Simulation summary

HSE06 run on rock-salt plutonium selenide finished: max. atomic spin moment m_s = 5.173 μB